Q: What does r2SCAN+rVV10 give for the reaction Si-O + NH3 → Si-NH2 + H-O of one molecule with one Si-O bond in bond-switching model of amorphous SiO2 at normal density (one 1.61 Å bond taken as typical, in a 146° Si–O–Si linkage with 4 O on the attacked Si and 2 Si on the leaving-group O, reactant state with the molecule nearby) (remark: the glass is a bond-switching model; other bonds change too)?
A: The q_Bader(attacked Si) is 3.27 e, the partial charge (Bader) on the leaving O is -1.64 e, the partial charge (Bader) on the molecule's N is -1.35 e and the net Bader charge on the transferring H is 0.45 e.

Q: What does r2SCAN+rVV10 give for the reaction Si-O + H2O → Si-OH + H-O of one molecule with one Si-O bond in amorphous Y2Si2O7 (at one 1.64 Å bond picked as typical, with the attacked Si bonded to 4 O, and the leaving O to 1 Si and 2 Y at angles of 97° and 124° to the bond, before the molecule comes) (remark: a learned potential made the glass)?
A: The q_Bader(attacked Si) is 3.22 e and the partial charge (Bader) on the leaving O is -1.54 e.